Relaxed structures from a DFT study of Cu substituting for Ni at the coincidence interface of Si-terminated NiSi2(111) with N-terminated TiN(111)

They can include metastable forms and reference structures, such as a clean host or a free molecule. Learned potentials proposed many of the starting structures, and made any amorphous part.

A slab (CuN48Ni35Si72Ti36), relaxed in r2SCAN with the first 45 atoms held:
192
Lattice="9.52 3.2978 0 -7.616 6.5957 0 0 0 37.05" pbc="T T F"
Ti 0.306 1.656 12.431
Ti 2.287 3.661 12.417
Ti -0.454 4.377 12.404
Ti -3.348 4.911 12.533
Ti 3.202 8.759 12.548
Ti -2.504 2.222 12.554
Ti 5.094 3.204 12.62
Ti 4.212 5.913 12.556
Ti 1.45 6.527 12.563
Ti -1.447 7.036 12.591
Ti -4.405 7.54 12.559
Ti 0.417 9.352 12.62
N 1.895 2.041 13.598
N -0.888 2.814 13.59
N 1.159 4.834 13.589
N 6.697 3.858 13.659
N -1.688 5.34 13.724
N 0.177 7.631 13.656
N -2.803 8.081 13.655
N 0.099 0.089 13.759
N -3.789 3.319 13.809
N 3.753 4.257 13.755
N -4.71 5.871 13.808
N 3.059 7.093 13.819
Si -4.98 4.329 14.694
Si 1.004 1.163 14.906
Si -1.187 4.036 14.895
Si 2.369 4.491 14.895
Si 6.536 4.207 15.338
Si 0.58 7.601 15.334
Si -3.011 7.752 15.336
Ni -3.132 3.182 15.876
Ni -4.908 6.486 15.88
Ni 2.627 6.594 15.879
Ni 0.74 3.223 16.095
Ni 8.427 3.162 16.114
Ni 4.562 3.312 16.117
Ni -1.251 6.493 16.138
Si -1.142 2.089 16.631
Si 2.664 2.154 16.641
Si 0.696 5.419 16.644
Si -3.08 5.336 16.718
Si 4.481 5.473 16.72
Si -1.163 8.72 16.693
Si 2.723 8.744 16.725
N 1.996 2.124 6.501
N -0.874 2.677 6.5
N -3.728 3.228 6.519
N 6.744 3.774 6.528
N 3.9 4.327 6.516
N 1.041 4.886 6.5
N -1.82 5.434 6.512
N -4.672 5.974 6.518
N 2.944 7.082 6.52
N 0.085 7.636 6.526
N -2.762 8.175 6.526
N 1.986 9.821 6.516
Ti -1.184 1.028 7.331
Ti 3.579 2.681 7.33
Ti 0.721 3.23 7.297
Ti -2.134 3.782 7.318
Ti -4.992 4.329 7.335
Ti 5.485 4.878 7.342
Ti 2.627 5.426 7.322
Ti -0.233 5.98 7.326
Ti -3.09 6.533 7.337
Ti -5.947 7.077 7.322
Ti 1.67 8.173 7.342
Ti -1.183 8.726 7.362
N 0.393 1.575 8.839
N 2.318 3.772 8.839
N -0.547 4.34 8.835
N 5.162 3.218 8.886
N -3.403 4.881 8.879
N -6.265 5.429 8.883
N 7.048 5.429 8.867
N 4.211 5.973 8.883
N 1.366 6.543 8.866
N -1.489 7.083 8.881
N -4.349 7.61 8.865
N 0.394 9.285 8.886
Ti 1.992 2.111 9.978
Ti -0.881 2.685 9.973
Ti 3.898 4.327 10.013
Ti 1.054 4.89 9.973
Ti -1.818 5.434 9.998
Ti -4.673 5.966 10.036
Ti -7.534 6.525 10.014
Ti 5.786 6.53 10.035
Ti 2.951 7.086 10.043
Ti 6.732 3.783 10.066
Ti 0.102 7.642 10.061
Ti -2.767 8.159 10.06
N 0.719 3.228 11.178
N -2.138 3.797 11.239
N 2.64 5.419 11.249
N -5.958 7.066 11.249
N 3.586 2.629 11.268
N -4.992 4.328 11.297
N 8.289 4.347 11.269
N 5.463 4.866 11.301
N -0.192 6.013 11.258
N -3.068 6.52 11.29
N 1.669 8.198 11.3
N -1.183 8.73 11.346
Si -3.104 3.212 18.186
Si -4.941 6.488 18.19
Si 2.65 6.562 18.19
Si 0.74 3.215 18.308
Si 8.412 3.232 18.323
Si 4.516 3.272 18.323
Si -1.186 6.475 18.339
Ni -1.205 2.14 19.047
Ni 2.655 2.072 19.035
Ni 0.773 5.441 19.032
Ni -1.165 8.73 19.021
Ni -3.084 5.38 19.094
Ni 4.523 5.468 19.083
Ni 2.685 8.727 19.1
Si 0.729 1.041 19.811
Si -1.148 4.327 19.81
Si 2.643 4.302 19.784
Si 6.429 4.337 19.809
Si -3.06 7.601 19.811
Si 0.748 7.628 19.793
Si -4.971 4.33 19.867
Si -1.183 2.135 21.383
Si 2.651 2.1 21.371
Si -3.076 5.412 21.404
Si 0.753 5.41 21.359
Si 4.547 5.453 21.388
Si -1.166 8.729 21.367
Si 2.647 8.727 21.405
Ni 0.72 1.046 22.148
Ni -1.145 4.332 22.144
Ni 2.66 4.292 22.097
Ni 6.432 4.337 22.143
Ni -3.05 7.617 22.139
Ni 0.721 7.603 22.11
Ni -4.975 4.344 22.197
Si -3.05 3.233 22.936
Si 0.743 3.232 22.946
Si 4.569 3.221 22.947
Si 8.338 3.223 22.882
Si 2.633 6.499 22.869
Si -4.99 6.565 22.941
Si -1.171 6.498 22.968
Si 2.679 4.303 24.447
Si 0.707 7.563 24.444
Si -4.97 4.362 24.5
Si -3.063 7.633 24.486
Si 0.643 1.094 24.582
Si -1.145 4.262 24.573
Si 6.519 4.369 24.555
Ni 8.322 3.11 25.123
Ni 2.632 6.481 25.134
Ni -3.092 3.273 25.207
Ni 0.824 3.297 25.232
Ni -4.97 6.597 25.218
Ni 4.569 3.222 25.251
Ni -1.198 6.505 25.288
Si 2.647 8.692 25.856
Si 4.554 5.444 25.956
Si 0.741 5.457 26.049
Si 2.655 2.165 26.104
Si -3.12 5.433 26.086
Si -1.183 8.713 26.052
Ni -1.106 2.065 26.393
Si 8.292 3.203 27.426
Si -2.871 3.156 27.538
Si 2.622 6.488 27.509
Si 0.616 3.259 27.56
Si 4.483 3.291 27.626
Si -4.998 6.597 27.61
Si -1.21 6.619 27.677
Ni 2.65 8.633 28.042
Ni 4.612 5.555 28.168
Ni 0.7 5.476 28.349
Cu 0.435 1.107 28.443
Ni 2.613 2.238 28.433
Ni 6.414 2.258 28.368
Ni -3.102 5.421 28.378
Si -1.191 4.387 29.074
Si -3.099 7.664 29.082
Si 0.762 7.742 29.092
Si 2.678 4.475 29.172
Si -5.021 4.393 29.339
Si 6.256 4.395 29.388
Si -1.134 2.155 29.855
Si 2.572 8.923 30.314
Si 4.396 5.474 30.556
Si 1.013 1.434 30.664

A slab (CuN48Ni35Si72Ti36), relaxed in r2SCAN with the first 45 atoms held:
192
Lattice="9.52 3.2978 0 -7.616 6.5957 0 0 0 37.05" pbc="T T F"
Ti 0.306 1.656 12.431
Ti 2.287 3.661 12.417
Ti -0.454 4.377 12.404
Ti -3.348 4.911 12.533
Ti 3.202 8.759 12.548
Ti -2.504 2.222 12.554
Ti 5.094 3.204 12.62
Ti 4.212 5.913 12.556
Ti 1.45 6.527 12.563
Ti -1.447 7.036 12.591
Ti -4.405 7.54 12.559
Ti 0.417 9.352 12.62
N 1.895 2.041 13.598
N -0.888 2.814 13.59
N 1.159 4.834 13.589
N 6.697 3.858 13.659
N -1.688 5.34 13.724
N 0.177 7.631 13.656
N -2.803 8.081 13.655
N 0.099 0.089 13.759
N -3.789 3.319 13.809
N 3.753 4.257 13.755
N -4.71 5.871 13.808
N 3.059 7.093 13.819
Si -4.98 4.329 14.694
Si 1.004 1.163 14.906
Si -1.187 4.036 14.895
Si 2.369 4.491 14.895
Si 6.536 4.207 15.338
Si 0.58 7.601 15.334
Si -3.011 7.752 15.336
Ni -3.132 3.182 15.876
Ni -4.908 6.486 15.88
Ni 2.627 6.594 15.879
Ni 0.74 3.223 16.095
Ni 8.427 3.162 16.114
Ni 4.562 3.312 16.117
Ni -1.251 6.493 16.138
Si -1.142 2.089 16.631
Si 2.664 2.154 16.641
Si 0.696 5.419 16.644
Si -3.08 5.336 16.718
Si 4.481 5.473 16.72
Si -1.163 8.72 16.693
Si 2.723 8.744 16.725
N 1.996 2.124 6.501
N -0.874 2.677 6.5
N -3.728 3.229 6.519
N 6.744 3.774 6.528
N 3.9 4.328 6.516
N 1.041 4.886 6.5
N -1.82 5.434 6.512
N -4.672 5.974 6.518
N 2.944 7.082 6.52
N 0.085 7.636 6.527
N -2.762 8.175 6.526
N 1.986 9.821 6.516
Ti -1.184 1.028 7.331
Ti 3.579 2.681 7.33
Ti 0.721 3.23 7.298
Ti -2.134 3.782 7.318
Ti -4.991 4.329 7.335
Ti 5.485 4.878 7.343
Ti 2.627 5.426 7.323
Ti -0.233 5.98 7.326
Ti -3.09 6.533 7.337
Ti -5.946 7.078 7.322
Ti 1.67 8.173 7.343
Ti -1.183 8.726 7.362
N 0.393 1.575 8.839
N 2.318 3.772 8.839
N -0.547 4.34 8.835
N 5.162 3.218 8.886
N -3.403 4.881 8.879
N -6.265 5.429 8.884
N 7.048 5.429 8.867
N 4.211 5.973 8.883
N 1.366 6.543 8.866
N -1.489 7.083 8.881
N -4.349 7.61 8.866
N 0.394 9.285 8.886
Ti 1.992 2.112 9.978
Ti -0.881 2.685 9.974
Ti 3.898 4.327 10.014
Ti 1.054 4.89 9.973
Ti -1.818 5.434 9.998
Ti -4.673 5.966 10.036
Ti -7.534 6.525 10.014
Ti 5.786 6.53 10.035
Ti 2.951 7.086 10.043
Ti 6.732 3.783 10.067
Ti 0.102 7.642 10.062
Ti -2.766 8.159 10.06
N 0.719 3.228 11.178
N -2.138 3.797 11.239
N 2.64 5.42 11.25
N -5.958 7.066 11.249
N 3.586 2.629 11.268
N -4.992 4.328 11.297
N 8.289 4.347 11.269
N 5.463 4.866 11.302
N -0.192 6.013 11.259
N -3.068 6.52 11.29
N 1.669 8.198 11.301
N -1.183 8.73 11.346
Si -3.1 3.208 18.184
Si -4.944 6.485 18.189
Si 2.654 6.553 18.189
Si 0.743 3.209 18.31
Si 8.409 3.221 18.323
Si 4.52 3.265 18.325
Si -1.186 6.468 18.339
Ni -1.205 2.129 19.038
Ni 2.659 2.069 19.039
Ni 0.776 5.437 19.032
Ni -1.166 8.719 19.026
Ni -3.092 5.376 19.089
Ni 4.533 5.462 19.084
Ni 2.683 8.714 19.091
Si 0.732 1.027 19.8
Si -1.152 4.319 19.792
Si 2.651 4.302 19.783
Si 6.434 4.324 19.816
Si -3.059 7.592 19.819
Si 0.75 7.622 19.803
Si -4.975 4.322 19.868
Si -1.179 2.114 21.372
Si 2.662 2.091 21.373
Si -3.085 5.399 21.397
Si 0.756 5.407 21.357
Si 4.56 5.441 21.39
Si -1.163 8.713 21.374
Si 2.645 8.709 21.397
Ni 0.729 1.02 22.13
Ni -1.154 4.32 22.111
Ni 2.673 4.295 22.097
Ni 0.724 7.596 22.132
Ni -4.986 4.33 22.202
Ni 6.447 4.315 22.158
Ni -3.047 7.6 22.156
Si -3.053 3.22 22.921
Si 0.743 3.219 22.88
Si 4.574 3.209 22.948
Si 8.35 3.212 22.913
Si -4.988 6.544 22.95
Si 2.631 6.493 22.901
Si -1.165 6.475 22.967
Si 2.691 4.301 24.433
Si 0.661 1.054 24.543
Si -1.164 4.239 24.523
Si -4.995 4.344 24.505
Si -3.05 7.605 24.495
Si 0.707 7.562 24.467
Si 6.533 4.357 24.569
Ni 0.813 3.265 25.129
Ni 8.354 3.108 25.174
Ni -3.119 3.271 25.187
Ni 2.615 6.481 25.191
Ni -4.968 6.569 25.247
Ni 4.575 3.196 25.256
Ni -1.181 6.464 25.292
Si 2.663 8.695 25.945
Si 4.542 5.416 25.96
Si 2.651 2.138 26.069
Si -3.093 5.411 26.081
Si 0.743 5.409 26.058
Si -1.157 8.686 26.051
Ni -1.167 2.087 26.406
Si 0.667 3.191 27.346
Si -3.007 3.184 27.502
Si 8.375 3.179 27.482
Si 4.504 3.211 27.619
Si -4.957 6.518 27.611
Si 2.616 6.465 27.562
Si -1.184 6.517 27.665
Ni 4.575 5.464 28.176
Ni 2.67 8.672 28.153
Ni -1.174 8.737 28.349
Ni 2.589 2.111 28.385
Ni -3.094 5.359 28.4
Ni 0.727 5.376 28.375
Si -1.218 1.981 28.76
Si -3.084 7.612 29.097
Si 0.796 7.651 29.131
Si 2.766 4.398 29.246
Si -1.225 4.461 29.267
Si 4.514 7.576 29.303
Si 0.877 0.757 29.417
Si 6.226 4.252 29.362
Cu 0.721 3.17 29.664
Si 4.499 5.41 30.608
Si 2.598 8.55 30.587
